compound & space group & case & functional & E_sol(Os_Si) [eV] & ΔH_sol(Os on Si site) at saturation [eV] & relaxation volume of Os on the Si site [Å3] \\
\hline
Ru5Si3 & Pbam & isolated Os impurity & DFT-r2SCAN & -0.05 & -0.01 & 3.9 \\